Simulation summary

When cyclo[CH2CH2CH2CH2CH2CH2CH2CH2] adsorbed on the mixed Al/Cu termination of η2-CuAl(001), axes labelled b < c < a is calculated with r2SCAN+rVV10//rev-vdW-DF2 (remark: the same calculation in rev-vdW-DF2 missed its lab check on binding energies), the harmonic free energy of adsorption at 10 Pa (200 °C) is 0.60 eV, the harmonic free energy of adsorption at 10 Pa (300 °C) is 0.84 eV and the harmonic free energy of adsorption at 10 Pa (400 °C) is 1.08 eV. We ran rev-vdW-DF2 on Ru(chd)(CO)3 adsorbed on Al/Ru-terminated RuAl(110) (chd: 1,3-cyclohexadiene) (remark: this method missed its lab check on binding energies) and found that its harmonic free energy of adsorption at 10 Pa (200 °C) is -2.18 eV, its harmonic free energy of adsorption at 10 Pa (300 °C) is -1.84 eV and its harmonic free energy of adsorption at 10 Pa (400 °C) is -1.50 eV. When CH2CCH2 adsorbed on Al-terminated NiAl(100) is calculated with optB88-vdW//rev-vdW-DF2 (remark: the same calculation in rev-vdW-DF2 missed its lab check on binding energies), the harmonic free energy of adsorption at 10 Pa (200 °C) is -1.52 eV, the harmonic free energy of adsorption at 10 Pa (300 °C) is -1.25 eV and the harmonic free energy of adsorption at 10 Pa (400 °C) is -0.98 eV. We ran optB88-vdW//rev-vdW-DF2 on Al(EtCp)(CH3)2 adsorbed on Al-terminated Ni2Al3(10-11) (remark: the same calculation in rev-vdW-DF2 missed its lab check on binding energies; an adsorbate's ring lies on the surface, and has nearly left its metal) and found that its harmonic free energy of adsorption at 10 Pa (200 °C) is -0.62 eV, its harmonic free energy of adsorption at 10 Pa (300 °C) is -0.32 eV and its harmonic free energy of adsorption at 10 Pa (400 °C) is -0.02 eV.